Calculated properties

1. Mg8RhAg2 (Immm): DFT (r2SCAN) bulk modulus B0 58 GPa
2. Nb6RuPd (Pm-3): DFT (r2SCAN) bulk modulus B0 208 GPa
3. C2H2N4O3 (P21/c): r²SCAN+rVV10 bulk modulus B0 22 GPa
4. C16H22CdN4O8 (P-1): r²SCAN+rVV10 bulk modulus B0 25 GPa
5. La2WCrC3 (Cm): DFT (r2SCAN) bulk modulus B0 116 GPa
6. LaMg3As3 (P63/mmc): r²SCAN+rVV10 bulk modulus B0 59 GPa
7. La2RuZnC (P4/mmm): DFT (r2SCAN) bulk modulus B0 94 GPa
8. SrSi (Pnma): DFT (r2SCAN) bulk modulus B0 48 GPa